According to DFT-PBE, MgAg4Cd2Sn in R-3m, rhombohedral (uniaxial [0001] strain of -1.5%, laterally clamped) has a theoretical bandgap of 0.00 eV. According to WC, HfVTe4 in P2/m, monoclinic has a net magnetic moment μ of 0.23 μB per atom. At the DFT-PBEsol level, BaCaZr2O6 in Fm-3m, cubic shows a polycrystalline Poisson's ratio ν (Hill average) of 0.260, a longitudinal wave velocity of the polycrystalline aggregate of 7.400 km s⁻¹, a shear sound speed (polycrystalline) of 4.214 km s⁻¹ and a θD from the mean sound velocity of 574.9 K. At the revTPSS level, HfTi2V2N5 in R-3m (+1.6% uniaxial strain along [0001]) shows a N(E) within ~0.2 eV of EF of 0.498 states/eV per atom.